Simulation summary

Crystal & System & Functional & Result \\
\hline
aluminium nitride (AlN) & substitutional scandium impurity at the aluminum site neighboring a substitutional sulfur impurity at the nitrogen site, net charge 0, electron spin 1/2, roughly Cs local symmetry & PBEsol on HSE06 geometries & net spin magnetization summed over all Al sites 0.29 electrons; net spin magnetization summed over all N sites 0.20 electrons; net spin magnetization summed over all S sites 0.07 electrons; net spin magnetization summed over all Sc sites 0.44 electrons \\
alpha-aluminum(III) oxide & substitutional yttrium impurity at the aluminum site neighboring a substitutional lanthanum impurity at the aluminum site, spin-1/2 center with charge -1 and roughly C1 symmetry & PBEsol on HSE06 geometries & net spin magnetization summed over all Al sites 0.14 electrons; net spin magnetization summed over all La sites 0.21 electrons; net spin magnetization summed over all O sites 0.40 electrons; net spin magnetization summed over all Y sites 0.25 electrons \\